Calculated properties

Au2SbAsTe2 (P2_1/c, #14), temperature: 600, bands: hse06 by Boltzmann transport at a constant relaxation time (r2SCAN's bands fitted to HSE06's, with spin-orbit coupling) => Seebeck coefficient without doping at 600 K -128 μV/K
ZrTeS (P2_1/m, #11), temperature: 600, bands: hse06 by Boltzmann transport at a constant relaxation time (r2SCAN's bands fitted to HSE06's, with spin-orbit coupling) => Seebeck coefficient without doping at 600 K 71 μV/K